DFT results

* ordered In0.5Ga0.5Se (R3m): r2SCAN meta-GGA bulk modulus B 20 GPa
* CoFeB2 (Pmc2_1): PBEsol, at 300 K with vibrations PBEsol volume at 300 K including vibrational effects 7.70 Å^3/atom
* MnCe3C3 (112) surface (Cmcm): r2SCAN meta-GGA electron work function 2.39 eV
* Rb14Cu30Au15 (P4/mmm), wavelength: 633, thickness: 10: r2SCAN meta-GGA a* − b* 0.0
* MoLa3O6 (R-3): r2SCAN+U bulk modulus B 124 GPa
* Ag2ZnO2 (P41212), temperature: 900, bands: hse06, carriers: electrons, doping: 19: derived from AMSET without the carriers' screening of phonons (r2SCAN's bands fitted to HSE06's, with spin-orbit coupling), and from the phonons' Boltzmann equation (r2SCAN) figure of merit zT at 900 K and optimal electron doping, with κl scaled from its 300 K value 0.43
* CdK2GeSe4 (010) surface (Pca2_1): r2SCAN+rVV10 surface energy 0.43 J/m2
* Cr2NiGeO6 (R3): r2SCAN+U shear modulus 119 GPa, Young's modulus 305 GPa
* Ga4ZnTaHfSi (Pmm2): r2SCAN meta-GGA shear modulus 97 GPa, Young's modulus 233 GPa
* Na8Li(CN2)3(N3)3 (R3m): r2SCAN meta-GGA bulk modulus B 36 GPa
* MgCo2O4 (magnesium cobaltite) (Pnma): HSE06 hybrid DFT computed direct gap Eg^dir 3.85 eV
* CaCdO2 (Fd-3m): r2SCAN meta-GGA calculated density 5.74 g cm⁻³, formation energy with respect to competing phases 3 meV per atom, atomisation energy per atom 4.46 eV/atom
* Al3ZnGeN5 (C222_1): r2SCAN meta-GGA calculated density 4.46 g cm⁻³, atomisation energy per atom 5.09 eV/atom
* HgCd2 (I4/mmm): r2SCAN+rVV10, from the Fermi surface average plasma frequency 8.02 eV
* In3Ru (P4_2/mnm): r2SCAN meta-GGA phonon thermal conductivity κph in the direction where it is highest, from the Boltzmann equation with r2SCAN at 300 K 3.99 W/mK
* Pd3Te2 (Cmcm): Eliashberg theory (on r2SCAN's linear response, with PBEsol's spin-orbit correction) coherence length ξ of the defect-free superconductor from r2SCAN, with any correction for spin-orbit interaction 130 nm, λ × mean-squared phonon energy from r2SCAN (SOC correction included, if any) 82 meV², Allen–Dynes logarithmic average frequency 8.7 meV
* Cs2Li2TiO4 (P-1), (010) surface: r2SCAN meta-GGA surface energy 0.32 J/m2
* chalcopyrite MgSiAs2 (I-42d): HSE06 hybrid DFT magnetic moment per atom 0.00 μ_B/atom
* Au3Zr (010) surface (Pmmn): r2SCAN+rVV10 electron work function 4.73 eV
* Ag3Ir5S9 (R-3): HSE06 hybrid DFT volume 18.9 Å^3/atom
* NbSc4N5 (I4/m): r2SCAN meta-GGA calculated density 5.11 g cm⁻³, formation energy with respect to competing phases 36 meV per atom, total DOS at the Fermi energy 0.25 per eV per atom
* Cu2LaO4 (C2/c): HSE06 hybrid DFT phonon mean free path at which the normalized cumulative κL reaches 0.5 (BTE with HSE06, T = 300 K) 72.0 nm, 4-phonon scattering normalised by total scattering for heat-transporting modes at 300 K (phonon Boltzmann equation, HSE06 hybrid DFT) 2.6 %, HSE06 gain in phonon thermal conductivity at 300 K on removing isotope scattering 0.5 %
* InLa6Ba (P4/mmm): r2SCAN meta-GGA volume 37.3 Å^3/atom
* PbSr2 (Cmce): HSE06 with spin-orbit coupling HSE06 band gap including spin–orbit coupling 0.00 eV, signed inversion gap at the HSE06 level (positive if normal, negative if inverted) -0.29 eV, HSE06 topological band gap 0.00 eV